- Sr₂OIBr [C2/m, monoclinic]: r2SCAN+rVV10 mean Sr Bader volume 19.6 Å3, mean O Bader volume 19.2 Å3, mean I Bader volume 53.6 Å3, mean Br Bader volume 44.1 Å3
- Fe₃RhIr₆ [P2₁/m, monoclinic]: r²SCAN mean net atomic charge of Fe from Bader analysis 0.76 e, mean net atomic charge of Rh from Bader analysis 0.13 e, mean net atomic charge of Ir from Bader analysis -0.40 e